DFT results

When a hydrogen–tin defect pair (H_i–Sn_Hf) in m-HfO2 (charge 0, spin 1/2, about C1 symmetry, nucleus: Sn with 6 O at 2.05 to 2.34 Å, part of the defect and with the most spin) is calculated with r2SCAN on HSE06 geometries (remark: this charge is never the stable one), the spin density integrated over the atom's Voronoi cell is 0.400 electrons.
When Zn on Si's site next to interstitial F in diamond cubic Si (Fd-3m) (charge 0, spin 1/2, about Cs symmetry, nucleus: Si with 4 Si at 2.35 to 2.36 Å, 5.77 Å from the atom with the most spin) is calculated with DD-PBE0 on HSE06 geometries, the spin density integrated over the atom's Voronoi cell is 0.016 electrons.